Simulation summary

r2SCAN gives V₂ZrScSb₂ (No. 107) a ⟨V_Bader⟩(Sc) of 12.2 Å3, a ⟨V_Bader⟩(Zr) of 17.2 Å3, a ⟨V_Bader⟩(V) of 14.7 Å3 and a ⟨V_Bader⟩(Sb) of 30.7 Å3. r2SCAN predicts that VMo14Cr (P4/mmm) has a ⟨V_Bader⟩(V) of 10.7 Å3, a ⟨V_Bader⟩(Mo) of 15.8 Å3 and a ⟨V_Bader⟩(Cr) of 12.0 Å3. r2SCAN+rVV10 gives Nb₈PtSe₂₀ (No. 12) a ⟨V_Bader⟩(Pt) of 20.7 Å3, a ⟨V_Bader⟩(Nb) of 13.5 Å3 and a ⟨V_Bader⟩(Se) of 26.3 Å3. r2SCAN gives Pd₇Ca₃P₄ (No. 12) a ⟨V_Bader⟩(Ca) of 12.3 Å3, a ⟨V_Bader⟩(Pd) of 18.2 Å3 and a ⟨V_Bader⟩(P) of 17.7 Å3. r2SCAN predicts that Sn₄Pd₂CeSr (No. 38) has a ⟨V_Bader⟩(Sr) of 20.2 Å3, a ⟨V_Bader⟩(Ce) of 24.2 Å3, a ⟨V_Bader⟩(Pd) of 23.6 Å3 and a ⟨V_Bader⟩(Sn) of 28.3 Å3. r2SCAN+rVV10 gives HgI₂Cl₈ (No. 15) a ⟨V_Bader⟩(Hg) of 20.7 Å3, a ⟨V_Bader⟩(I) of 26.2 Å3 and a ⟨V_Bader⟩(Cl) of 30.9 Å3. r2SCAN+rVV10 predicts that C₈H₁₆Cl₂N₂OPtS (No. 2) has a ⟨V_Bader⟩(N) of 13.9 Å3, a ⟨V_Bader⟩(H) of 6.2 Å3, a ⟨V_Bader⟩(Pt) of 22.2 Å3, a ⟨V_Bader⟩(C) of 8.7 Å3, a ⟨V_Bader⟩(O) of 16.7 Å3 and a ⟨V_Bader⟩(S) of 10.0 Å3. r2SCAN predicts that InAg₃Mg₂ (No. 15) has a ⟨V_Bader⟩(Mg) of 6.7 Å3, a ⟨V_Bader⟩(Ag) of 25.8 Å3 and a ⟨V_Bader⟩(In) of 21.4 Å3. r2SCAN gives MgRuO4 (P2/c) a ⟨V_Bader⟩(Mg) of 4.7 Å3, a ⟨V_Bader⟩(Ru) of 9.4 Å3 and a ⟨V_Bader⟩(O) of 12.6 Å3. r2SCAN+rVV10 predicts that ZrCl₂ (No. 2) has a ⟨V_Bader⟩(Zr) of 15.9 Å3 and a ⟨V_Bader⟩(Cl) of 27.5 Å3. r2SCAN+U gives Ni5FeO4(BO3)2 (Pmc21) a ⟨V_Bader⟩(Ni) of 8.4 Å3, a ⟨V_Bader⟩(Fe) of 7.5 Å3, a ⟨V_Bader⟩(B) of 1.5 Å3 and a ⟨V_Bader⟩(O) of 11.4 Å3. r2SCAN predicts that KH2PO4 (P21) has a ⟨V_Bader⟩(K) of 19.8 Å3, a ⟨V_Bader⟩(H) of 1.3 Å3, a ⟨V_Bader⟩(P) of 2.9 Å3 and a ⟨V_Bader⟩(O) of 17.8 Å3. r2SCAN predicts that Ca3PdZn (P21/m) has a ⟨V_Bader⟩(Ca) of 17.4 Å3, a ⟨V_Bader⟩(Pd) of 50.5 Å3 and a ⟨V_Bader⟩(Zn) of 34.0 Å3. r2SCAN+U predicts that Bi2ZnVO6 (Cm) has a ⟨V_Bader⟩(Bi) of 19.3 Å3, a ⟨V_Bader⟩(Zn) of 10.0 Å3, a ⟨V_Bader⟩(V) of 7.6 Å3 and a ⟨V_Bader⟩(O) of 13.2 Å3. r2SCAN+rVV10 gives C16H14N4 (P21/c) a ⟨V_Bader⟩(C) of 10.3 Å3, a ⟨V_Bader⟩(H) of 6.5 Å3 and a ⟨V_Bader⟩(N) of 14.9 Å3. r2SCAN+rVV10 predicts that C₇H₇BrN₂S (No. 2) has a ⟨V_Bader⟩(C) of 10.1 Å3, a ⟨V_Bader⟩(H) of 5.1 Å3, a ⟨V_Bader⟩(N) of 14.9 Å3, a ⟨V_Bader⟩(S) of 32.5 Å3 and a ⟨V_Bader⟩(Br) of 36.9 Å3. r2SCAN gives Hf2VGe2 (P4/mbm) a ⟨V_Bader⟩(Hf) of 15.2 Å3, a ⟨V_Bader⟩(V) of 14.4 Å3 and a ⟨V_Bader⟩(Ge) of 20.9 Å3. r2SCAN gives CoZr₃ (No. 63) a ⟨V_Bader⟩(Zr) of 19.6 Å3 and a ⟨V_Bader⟩(Co) of 21.0 Å3. r2SCAN predicts that Al₂Zn₂Sr (No. 139) has a ⟨V_Bader⟩(Sr) of 18.9 Å3, a ⟨V_Bader⟩(Zn) of 24.5 Å3 and a ⟨V_Bader⟩(Al) of 16.9 Å3. r2SCAN+U predicts that HfFe₂F₈ (No. 121) has a ⟨V_Bader⟩(Fe) of 9.6 Å3, a ⟨V_Bader⟩(Hf) of 9.2 Å3 and a ⟨V_Bader⟩(F) of 12.7 Å3. r2SCAN+rVV10 predicts that C₅H₇O₂Tl (No. 45) has a ⟨V_Bader⟩(Tl) of 29.4 Å3, a ⟨V_Bader⟩(H) of 6.2 Å3, a ⟨V_Bader⟩(C) of 9.0 Å3 and a ⟨V_Bader⟩(O) of 15.3 Å3. r2SCAN predicts that Ag₂PtCa₈ (No. 8) has a ⟨V_Bader⟩(Ca) of 22.3 Å3, a ⟨V_Bader⟩(Pt) of 59.9 Å3 and a ⟨V_Bader⟩(Ag) of 61.9 Å3. r2SCAN+rVV10 predicts that Fr2NbI2Br4 (I4/mmm) has a ⟨V_Bader⟩(Fr) of 42.1 Å3, a ⟨V_Bader⟩(Nb) of 13.9 Å3, a ⟨V_Bader⟩(I) of 46.6 Å3 and a ⟨V_Bader⟩(Br) of 38.0 Å3. r2SCAN predicts that SnPd₅P (No. 123) has a ⟨V_Bader⟩(Pd) of 16.1 Å3, a ⟨V_Bader⟩(Sn) of 15.9 Å3 and a ⟨V_Bader⟩(P) of 12.6 Å3.